Simulation summary

Q: What does r2SCAN give for a sheet of S3SeW2 (remark: doubtful)?
A: The ionization energy is 5.5 eV.

Q: What does HSE06+D3(BJ) give for a sheet of GeSSe (+1% biaxial strain in its plane) (remark: doubtful)?
A: The ionization energy is 6.5 eV.

Q: What does HSE06 give for a sheet of Si2AsP (remark: doubtful)?
A: The ionization energy is 6.2 eV.

Q: What does PBEsol+D3(BJ) give for a sheet of Ca2OSe6Sn (remark: doubtful)?
A: The ionization energy is 6.0 eV.

Task: estimate the PBE result for a sheet of O4Sn3Zn (fixed CdSn3O4 cell) (remark: doubtful).
Answer: ionization energy 5.1 eV

Q: What does PBEsol give for a sheet of As4Se4BrClI2 (+2.25% uniaxial strain along a shortest lattice vector, other dimensions held)?
A: The ionization energy is 5.4 eV.

Q: What does HSE06 give for a sheet of Se4TiZr (fixed HfZrSe4 cell) (remark: doubtful: the step to a band edge, which was taken from another method's bands, may not hold here)?
A: The ionization energy is 5.9 eV.

Q: What does r2SCAN+SOC give for a sheet of SSeW (remark: doubtful)?
A: The ionization energy is 5.1 eV.